- C20H12N2O4Pb (P-1, #2): r2SCAN+rVV10 shifted to the HSE06 gap lowest photon energy with direct absorption coefficient α_dir ≥ 1 μm⁻¹ 3.94 eV, theoretical energy difference ΔE (absorption onset minus band gap) 0.52 eV, lowest photon energy with direct absorption coefficient α_dir ≥ 10 μm⁻¹ 4.11 eV, α at 589 nm (direct transitions only) 0.00 per μm, photovoltaic efficiency limit of a 0.5 μm film from direct optical transitions 0.4 %
- NaTlAgCl3 (P2_1/m, #11): r2SCAN+rVV10 V/N 26 Å3/atom
- Ac(SeO4)Cl (C2/m, #12): r2SCAN meta-GGA principal component of the electric field gradient at the actinium site -6.91 ×10²¹ V/m², EFG asymmetry parameter η at the Ac site 0.96, principal component of the electric field gradient at the selenium site 3.56 ×10²¹ V/m², EFG asymmetry parameter η at the Se site 0.87, principal component of the electric field gradient at the chlorine site 2.80 ×10²¹ V/m², EFG asymmetry parameter η at the Cl site 0.21
- LuNiB4 (Pbam): r2SCAN meta-GGA formation energy per atom -0.6 eV per atom
- BaLaCoNbO6 (P1, #1): r2SCAN+U La quadrupolar coupling constant CQ (absolute value) 50.6 MHz, highest zero-field quadrupole resonance frequency of the La nuclei 10.8 MHz, principal component of the electric field gradient at the cobalt site 9.90 ×10²¹ V/m², EFG asymmetry parameter η at the Co site 0.08, Co quadrupolar coupling constant CQ (absolute value) 101 MHz, highest zero-field quadrupole resonance frequency of the Co nuclei 21.5 MHz
- Rb2Rh2USe6 (C2/m, #12): r2SCAN+rVV10 conduction-band effective mass 1.40 m0
- CuP2Se (Pbca): r2SCAN + spin-orbit coupling VB spin splitting 0.00 meV, linear spin-splitting coefficient for holes 0.00 eV Å, conduction-band spin splitting 0.00 meV, conduction-band spin-splitting coefficient α 0.00 eV Å
- Zr3GeC (Cmcm, #63): r2SCAN meta-GGA C44 103 GPa, C55 115 GPa, C66 123 GPa
- C6H8N2O3 (P-1, #2): r2SCAN+rVV10 mean atoms-in-molecules (AIM) basin volume for C 7.7 Å3, mean atoms-in-molecules (AIM) basin volume for H 5.4 Å3, mean atoms-in-molecules (AIM) basin volume for O 15.5 Å3, mean atoms-in-molecules (AIM) basin volume for N 15.8 Å3
- Pt2ZnAl2 (P-3m1): r2SCAN meta-GGA shear modulus μ 63.3 GPa, Young's modulus 168 GPa, Poisson's ratio 0.33, density ρ 10.6 g/cm3, hydrostatic bulk modulus 160 GPa, universal elastic anisotropy index 0.43
- HoZn3P3 (P63/mmc): r2SCAN shifted to the HSE06 gap (remark: 4f levels left out) theoretical energy difference ΔE (absorption onset minus band gap) 1.32 eV, lowest photon energy with direct absorption coefficient α_dir ≥ 10 μm⁻¹ 2.40 eV, α at 589 nm (direct transitions only) 0.83 per μm, photovoltaic efficiency limit of a 0.5 μm film from direct optical transitions 5.4 %
- PdAu2Zn (P4/mmm, #123): r2SCAN meta-GGA DOS(EF) 0.17 per eV per atom
- LiMgScBr6 (P-31c): r2SCAN+rVV10 theoretical minimum direct energy gap 3.41 eV
- La3Fe2Pd2Ge4 (Immm, #71): r2SCAN meta-GGA V/N 21 Å3/atom
- CaCuAu4Zn2 (R-3m, #166): r2SCAN meta-GGA average QTAIM charge of Ca 1.46 e, average QTAIM charge of Cu 0.34 e, average QTAIM charge of Au -0.72 e, average QTAIM charge of Zn 0.54 e
- Fr2KGa9 (I-4m2, #119): r2SCAN meta-GGA energy above the ground-state hull 0.0 meV atom⁻¹, density ρ 5.96 g/cm3, energy of formation including the spin-orbit interaction -0.191 eV per atom